First-principles data

Crystal & Symmetry & System & Functional & Remark & Result \\
\hline
BiCu2SbS2F4 & Amm2, #38 & - & DFT-r2SCAN & - & mean electron mass 0.46 electron masses \\
Co & Fm-3m & (110) surface, 6.1 Å film & DFT-PBEsol & - & density of states within about 0.2 eV of the Fermi level 1.212 states/eV per atom; spin polarisation near the Fermi level -74.32 %; largest spin moment on one atom 1.805 μB \\
BaN3Cl (010) & P2_1/m, #11 & film 4.4 angstroms in thickness & PBEsol+D3 & doubtful: it includes the strain energy of another functional's geometry & surface energy 0.39 J/m² \\
CaCs2I4 (100) & I4/mmm, #139 & film 12.1 angstroms in thickness & DFT-HSE06 & - & ionization potential 6.18 eV \\
Al4GaSe7 & Pmn2_1, #31 & - & DFT-r2SCAN & doubtful: the average over energy may be far from the value at the Fermi level itself, and can even change the other way & density of states within about 0.4 eV of the Fermi level 0.229 states/eV per atom \\
Ga3Ir4Mn & I4/mmm, #139 & magnesium incorporated on the manganese sublattice (Mg_Mn), 1 of 4 replaced & DFT-PBEsol & - & substitution energy -0.83 eV \\
LaZrCu & Cmcm & (001) surface, 9.9 Å film & DFT-HSE06 & - & theoretical band gap 0.00 eV \\
TlBaSb & P6_3mc, #186 & - & DFT-PBEsol & - & mean electron mass 0.26 electron masses \\
ilmenite-type VCuO3 & R-3, #148 & yttrium incorporated on the vanadium sublattice (Y_V), 1 of 8 replaced & DFT-r2SCAN & - & net spin moment of the cell 2 μB; largest spin moment on one atom 0.411 μB \\
zirconium ditelluride & P6_3mc, #186 & yttrium incorporated on the zirconium sublattice (Y_Zr), x_Y = 12.5% & TM & - & density of states within about 0.4 eV of the Fermi level 0.272 states/eV per atom \\
Ti8C5O3 & R-3m, #166 & - & DFT-r2SCAN & - & density of states within about 0.4 eV of the Fermi level 0.349 states/eV per atom \\
CaMgIn & P-62m & (10-10) surface, 13.8 Å film & SG4 & doubtful & density of states within about 0.2 eV of the Fermi level 0.614 states/eV per atom \\
TaNb2MoSe8 & Pmm2 & neutral Se vacancy (site 1 of 4), 24-atom cell, from the pure elements & PET-MAD-S 1.6 (machine-learned potential) & doubtful: it includes the strain energy of another functional's geometry & defect formation energy 2.61 eV \\
ordered CoPtNi2Si0.5Ge1.5 & I4mm, #107 & - & SOGGA & doubtful: it includes the strain energy of another functional's geometry & energy of mixing from CoPtNi2Ge2 and CoPtNi2Si2 in the P4mm structure 1.184 meV/atom \\
LiScAuAl & F-43m & - & PET-OMat-S (machine-learned potential) & - & bulk modulus 92 GPa \\
Ga6SbAs5 & P31m, #157 & - & DFT-r2SCAN & - & hole mass (harmonic mean over directions) 0.118 m_e \\